Mn4GaGeC2 (space group P-6m2) was studied in r2SCAN, where its Mn–C nearest-neighbor distance equals 1.97 Å, its Mn–Ge nearest-neighbor distance equals 2.55 Å and its Mn–Ga nearest-neighbor distance equals 2.66 Å.

Th3P4-type U3As4 (space group I-43d) was studied in r2SCAN, where its U–As nearest-neighbor distance equals 2.94 Å.

Within r2SCAN, Al4 Ca1 V2 (space group I4/mmm, No. 139) is found to have a NN V–V separation of 2.65 Å, a NN Al–Al separation of 2.70 Å and a Ca–Al nearest-neighbor distance of 2.90 Å.

Br2 P2 Rb5 (space group Cmce, No. 64) was studied in r2SCAN+rVV10, where its NN P–P separation equals 2.18 Å, its Rb–Br nearest-neighbor distance equals 3.38 Å and its Rb–P nearest-neighbor distance equals 3.40 Å.

Li1 O1 Te1 Y1 (space group P4/nmm, No. 129) was studied in r2SCAN, where its Y–O nearest-neighbor distance equals 2.27 Å and its Li–Te nearest-neighbor distance equals 2.72 Å.

Au4 Ga1 Mg1 Zn2 (space group R-3m, No. 166) was studied in r2SCAN, where its Au–Ga nearest-neighbor distance equals 2.70 Å, its Au–Zn nearest-neighbor distance equals 2.71 Å and its Mg–Au nearest-neighbor distance equals 2.79 Å.

Within r2SCAN, Dy1 Ga1 Pt1 (space group Pnma, No. 62) is found to have a Pt–Ga nearest-neighbor distance of 2.59 Å and a Dy–Pt nearest-neighbor distance of 2.90 Å.

TlSCN (space group Pbcm) was studied in r2SCAN, where its C–N nearest-neighbor distance equals 1.18 Å, its C–S nearest-neighbor distance equals 1.63 Å and its Tl–N nearest-neighbor distance equals 3.06 Å.

Al1 Ca2 Ir3 Si4 (space group P-4m2, No. 115) was studied in r2SCAN, where its Ir–Si nearest-neighbor distance equals 2.40 Å, its Al–Si nearest-neighbor distance equals 2.51 Å and its Ca–Si nearest-neighbor distance equals 3.08 Å.

Within r2SCAN, Ba4 In3 (space group R-3, No. 148) is found to have a Ba–In nearest-neighbor distance of 3.46 Å and a NN Ba–Ba separation of 3.68 Å.

Within r2SCAN, KPtGe2 (space group Cmcm) is found to have a Pt–Ge nearest-neighbor distance of 2.55 Å and a K–Pt nearest-neighbor distance of 3.39 Å.

Y3NS2 (space group P-3m1) was studied in r2SCAN, where its Y–N nearest-neighbor distance equals 2.49 Å and its Y–S nearest-neighbor distance equals 2.73 Å.